Calculated properties

## Sc4PdCu2In (space group No. 166)
r2SCAN meta-GGA results
permittivity at 633 nm (ε1): -0.11
permittivity at 633 nm (ε2): 11

## SrSn2 (space group P-3m1)
r2SCAN meta-GGA results
permittivity at 633 nm (ε1): 20
permittivity at 633 nm (ε2): 20

## CaCoBN (space group No. 129)
r2SCAN meta-GGA results
permittivity at 633 nm (ε1): 5.1
permittivity at 633 nm (ε2): 9.1

## Mg2RhGa3 (space group No. 15)
r2SCAN meta-GGA results
permittivity at 633 nm (ε1): 2.7
permittivity at 633 nm (ε2): 30

## Y4AsTeSe2 (space group P2/m)
r²SCAN+rVV10 results
permittivity at 633 nm (ε1): -1.2
permittivity at 633 nm (ε2): 3.3

## LaIrCuZn (space group No. 160)
r2SCAN meta-GGA results
permittivity at 633 nm (ε1): -6.0
permittivity at 633 nm (ε2): 23

## La3Ru2B2N3 (space group No. 139)
r2SCAN meta-GGA results
permittivity at 633 nm (ε1): 3.6
permittivity at 633 nm (ε2): 10

## Heusler YPd2Pb (space group No. 225)
r2SCAN meta-GGA results
permittivity at 633 nm (ε1): -9.6
permittivity at 633 nm (ε2): 11

## Y2Al3Sn (space group Pmm2)
r2SCAN meta-GGA results
permittivity at 633 nm (ε1): -0.76
permittivity at 633 nm (ε2): 26

## Sc3Pd2Au2 (space group No. 12)
r2SCAN meta-GGA results
permittivity at 633 nm (ε1): -0.57
permittivity at 633 nm (ε2): 13

## LaAuGa2 (space group Cmcm)
r2SCAN meta-GGA results
permittivity at 633 nm (ε1): 0.59
permittivity at 633 nm (ε2): 29

## HfCuGa5 (space group No. 123)
r2SCAN meta-GGA results
permittivity at 633 nm (ε1): -11
permittivity at 633 nm (ε2): 28

## LaScPd4 (space group No. 63)
r2SCAN meta-GGA results
permittivity at 633 nm (ε1): 9.7
permittivity at 633 nm (ε2): 22

## Cu3AsSe2S2 (space group No. 42)
r2SCAN meta-GGA results
permittivity at 633 nm (ε1): 8.5
permittivity at 633 nm (ε2): 6.9

## La2Y2Au3 (space group No. 199)
r2SCAN meta-GGA results
permittivity at 633 nm (ε1): -13
permittivity at 633 nm (ε2): 17

## Ca4RhCuZn2 (space group No. 187)
r²SCAN+rVV10 results
permittivity at 633 nm (ε1): -8.9
permittivity at 633 nm (ε2): 8.4